Calculated properties

## Mn2Co3Ge (P-3m1), at 6 gigapascals
MACE-MPA-0 (machine-learned potential) results
arithmetic mean of the Voigt and Reuss shear moduli: 103.9 GPa
VRH-averaged elastic modulus E: 266.5 GPa
elastic stiffness coefficient c11: 388.2 GPa
elastic stiffness coefficient c12: 136.0 GPa
elastic stiffness coefficient c13: 97.67 GPa
elastic stiffness coefficient c33: 397.8 GPa